According to GGA-PBE, TaNbO5 [#6] (-1% uniaxial strain along [001]) (remark: doubtful) has an effective mass of electrons of 0.62 m0.